DFT results

Q: What does PET-OMat-S (machine-learned potential) give for LaYO3 (P3m1) (periodic 1/1 multilayer)?
A: The volume is 15.2 Å³ per atom.

Q: What does SOGGA11 give for FeSi-type RuSi?
A: The volume is 13.5 Å³ per atom.